DFT results

GeP2Se6 [R3, No. 146]
functional: r2SCAN+rVV10
cell volume per atom: 24.8 Å^3/atom

Al2CuAgSe4 [I-42m, No. 121]
functional: HSE06
calculated Eg^dir: 1.75 eV

Hg2SnSiP4 [I-4]
functional: r2SCAN
lattice thermal conductivity along the most conductive direction at 300 K (BTE, r2SCAN): 2.04 W/m-K

Li2CdSnS4 [Pmn21]
functional: r2SCAN+rVV10
frequency of the lowest-lying optical mode: 42 1/cm
max. Gamma-point phonon frequency (incl. LO/TO splitting): 430 1/cm

Ni2Sc6Si [P-62m, No. 189]
functional: r2SCAN
⟨ε2^inter⟩ (λ = 800–2500 nm): 39.6
spectrally averaged (700–1350 nm) volume-normalised absorption of a small nanosphere in water: 6.0 μm² per μm³
spectrally averaged (400–700 nm) volume-normalised absorption of a small nanosphere in water: 16.5 μm² per μm³

RuNiLaSrO6 [Pc, No. 7]
functional: HSE06, on the structure from r2SCAN+U, of the electrons alone, at long wavelengths
n_HSE06: 2.370
HSE06-calculated refractive-index anisotropy Δn: 0.018

NiMoB2 [Pnma, No. 62]
functional: r2SCAN
ΔHf: -0.39 eV per atom

BeZn3S4 [R3m, No. 160]
functional: r2SCAN+rVV10
calculated density: 3.82 g/cc
E_hull (compound itself excluded from the hull): 35 meV/atom
E_coh per atom: 3.65 eV per atom